{"compound": "Sr3BN3", "space_group": "P4/mmm, #123", "method": "DFT-HSE06", "calculated E_g [eV]": 1.3}
{"compound": "spinel Na2WO4", "method": "GW (G0W0@r2SCAN)", "calculated E_g [eV]": 7.9}
{"compound": "alpha-HoSF", "method": "DFT-r2SCAN", "remark": "4f levels left out", "calculated E_g [eV]": 1.8}
{"compound": "CsSc4Ru2Te", "space_group": "P4/nmm", "method": "DFT-PBE", "calculated E_g [eV]": 0.0}
{"compound": "TlCu4Ga3Cl16", "space_group": "C222, #21", "method": "PBE0", "calculated E_g [eV]": 3.1}
{"compound": "Cs2W2O7", "space_group": "C2/c", "method": "DFT-r2SCAN", "calculated E_g [eV]": 5.0}
{"compound": "Ba2CdAs2", "space_group": "Cmc21, #36", "method": "DFT-HSE06", "calculated E_g [eV]": 1.0}
{"compound": "TiAu2", "space_group": "I4/mmm", "method": "DFT-PBE", "calculated E_g [eV]": 0.0}